Calculated properties

copper nitride (space group Pm3̄m, No. 221) by r²SCAN => a-axis lattice constant 3.794 Å, mass density 6.220 g/cc, average nearest-neighbor distance 1.897 Å, average distance d_avg from Cu to the 2 nearest atoms 1.897 Å [experiment: a = 3.807 Å (ReO3 type), density 6.12 g/cm³ (cubic, calculated (X-ray) density)]
NaZr₂TiF₁₁ (space group C2/m, No. 12) by HSE => theoretical largest E_g near the Fermi energy 6.701 eV, theoretical HOMO-LUMO gap 1.433 eV, largest on-site spin moment 1.476 μB
Pt3AuZn4 (space group P4/mmm), (110) surface, 4.0 Å film by WC (remark: doubtful: it includes the strain energy of another functional's geometry) => surface formation energy 2.00 J m⁻²
Ba₄PdZn₃ (space group Pmm2, No. 25) by WC => DOS within ~0.4 eV of E_F 0.761 states/eV per atom
hexagonal sodium phosphide by HSE06@PBE => theoretical energy gap 1.14 eV
orthorhombic indium monosulfide (space group Pnnm, No. 58), Ga(S) defect, 1 in 16 by LDA (remark: doubtful) => theoretical HOMO-LUMO gap 0.000 eV
La₂RhPtP₂ (space group P6̄m2, No. 187), (112̄0) slab, 6.2 Å film by r²SCAN+D3(BJ) => WF 3.50 eV
Ti₄Ru₅Si (space group P4/mmm, No. 123), (101) slab, 11.9 Å film by GGA-PBEsol => surface formation energy 3.20 J m⁻²